Simulation summary

Task: estimate the BLYP result for N_{O} in LiH2OCl (Pmma, No. 51) (1 in 8) (remark: doubtful: it includes the strain energy of another functional's geometry).
Answer: substitution energy 4.47 eV

Q: What does PBEsol give for the (110) surface plane of HoAsO4 (I41/amd, No. 141) (10.0 Å film)?
A: The electron affinity (EA) is 6.27 eV.

Q: What does r²SCAN give for Vac_{Ni}[0] (site 4 of 5) in Cu7Ni5 (Pmm2, No. 25) (48-atom cell)?
A: The electronic density of states near the Fermi level (within about 0.4 eV) is 0.785 states/eV per atom, the spin polarization near E_F is -46.71 %, the total spin magnetic moment of the cell is 8.556 μ_B and the maximum local spin moment is 0.665 μ_B.

Q: What does HSE06 give for Ta3ZrC4 (I4/mmm, No. 139)?
A: The electronic density of states near the Fermi level (within about 0.4 eV) is 0.250 states/eV per atom.

Q: What does PBEsol give for the (101) surface plane of AlMn2 (I4/mmm, No. 139) (10.5 Å film) (remark: doubtful)?
A: The surface formation energy is 3.40 J m⁻².

Task: estimate the v2-sregTM result for SnZrSiGeO8 (I-4m2, No. 119).
Answer: theoretical bandgap energy 3.37 eV

Task: estimate the MACE-MPA-0 (machine-learned potential) result for Sn3Ti3ZrHf2 (Amm2, No. 38).
Answer: shear modulus (VRH average) 46.83 GPa, modulus of elasticity (Hill average) 124.1 GPa, highest zone-center phonon frequency of the computed cell 238.0 1/cm, excess enthalpy over a mechanical mixture of P-62m ZrTiSn and P-62m HfTiSn 0.065 meV per atom, isotropic Poisson ratio (VRH) 0.325 and v_L (polycrystal) 4.605 km s⁻¹

Q: What does PBEsol give for a film, in (100) orientation, of Pd2Pt5Fe5 (about 12 Å thick (on the ordered crystal's own axes), with Co for the outermost Fe)?
A: The work function φ is 5.06 eV.